First-principles data

Compound & Case & Functional & Remark & Result \\
\hline
N on O's site with added H near the interface of amorphous Al2O3 on β-Ga2O3(-201) & 3.3 Å on the β-Ga$_{2}$O$_{3}$ side of interface 1 & HISS & one site in one model; a metastable level in HSE06; the passivant doesn't stay bonded at the defect; its depth differs with its charge; the same calculation in HSE06 missed its lab check & ε(+4/+3) − E$_{VBM}$(β-Ga$_{2}$O$_{3}$) 1.74 eV \\
interstitial H near the β-Ga$_{2}$O$_{3}$(010)/a-SiO$_{2}$ interface & depth of 3.4 Å in amorphous SiO$_{2}$ from interface 1, 1 O neighbor(s) in charge state +1, 1 Si neighbor(s) in charge state -1 & HSE06 & one site in one model; one charge is only metastable; its depth differs with its charge; this method missed its lab check & ε(+1/0) − E$_{VBM}$(β-Ga$_{2}$O$_{3}$) 5.86 eV; transition level below conduction band of β-Ga2O3 (+1/0) -1.67 eV; Fermi level above the amorphous SiO$_{2}$ VBM at which charge states +1 and 0 have equal formation energy 6.26 eV; energy from the +1/0 transition level up to the amorphous SiO$_{2}$ CBM 1.22 eV; ε(+1/-1) − E$_{VBM}$(β-Ga$_{2}$O$_{3}$) 4.26 eV; transition level below conduction band of β-Ga2O3 (+1/-1) -0.07 eV \\